Computed values

Compound & Symmetry & Functional & Volume [Å³/atom] \\
\hline
hexagonal AgAuNa₆O₂ & P6̄m2 & DFT-r2SCAN & 22.4 \\